Computed values

amorphous HfO2 with 6.7 OH per nm², Br atom (in Br3Si; bonded to Si; one of 3 alike) of reacted SiBr4 (split into Br3Si (on O) and Br (on Hf)), coverage 0.84 per nm² by PBEsol ΔSCF on r2SCAN+rVV10 geometries (remark: not checked against measurements; one small patch, and a learned potential made the glass; other products may be lower) -> Br 3d5/2 core-level shift (CLS) from the line of Br bound to Si in gas-phase SiBr$_{4}$ -2.05 eV